DFT results

Crystal, Space group, Case, Theory, Remark, Isotropic ⁶⁹Ga hyperfine coupling a [MHz], Axial ⁶⁹Ga hyperfine coupling b (A∥ = a + 2b) [MHz]
wurtzite GaN, P6₃mc, "lithium–cadmium defect pair (Liᵢ–Cd_Ga), charge +1, spin 1/2, about Cs symmetry, nucleus: Ga with 4 N at 1.94 to 1.95 Å, 3.49 Å from the atom with the most spin", PBEsol on HSE06 geometries, the isotropic part lacks core polarization, -16.5, 0.71